DFT results

| compound | symmetry | theory | remark | excess enthalpy over a mechanical mixture of C2/m Sn2TaSe4Te2 and C2/m Zr2TaSe4Te2 [meV/atom] |
|---|---|---|---|---|
| ZrSnTaSe4Te2 | Cm | DFT-PBEsol | doubtful: the cell and its end members may not have kept one structure | -4.094 |